crystal; space group; case; method; remark; result
uncovered (110) face of molybdenum; -; "O atom (bonded to H and P; one of 2 alike) of intact adsorbed BuPO3H2, θ = 0.65 nm⁻²"; PBEsol ΔSCF on r2SCAN+rVV10 geometries; not checked against measurements; core-level O 1s binding-energy shift (relative to O bonded to H and P in gaseous BuPO3H2, after adding the adsorbate-free surface's work function) -1.52 eV
single Sn adatom on bare CoSi2(111), ending in a Si-Co-Si trilayer; -; -; r2SCAN+rVV10; this method missed its lab check on metal adatoms; adatom adsorption energy, E_ads = E(slab+atom) − E(slab) − E(atom) -4.630 eV
amorphous In-Ga-Zn oxide (In:Ga:Zn = 1:3:2); -; "In atom (bonded to 6 O; 2.93 Å from the defect) at interstitial H (charge -1; as a hydroxyl; nearest metals Zn at 2.7 Å, Ga at 2.7 Å, Ga at 2.9 Å, In at 2.9 Å and Ga at 3.2 Å)"; DFT (r2SCAN); "such values missed their lab check, which had only other elements; a learned potential made the glass; metals trap two of the electrons, and in HSE06 such forms are almost never as stable as charge +1"; "¹¹⁵In quadrupole coupling C_Q (eQV_zz/h) 265 MHz; EFG asymmetry parameter η 0.43"
monoclinic hafnium oxide; P2_1/c; hafnium-site tin paired with hafnium-site lanthanum, minimum-energy configuration at every charge state; hybrid DFT (HSE06); "the supercell may bias an open shell's anisotropy; not checked against measurements"; "biaxial strain coefficient of the formation energy, (001) plane, tensile strain positive, charge state q = 0 -197 meV/%; slope of defect formation energy vs. axial tensile strain, uniaxial stress in the [100] direction, q = 0 -61 meV/%"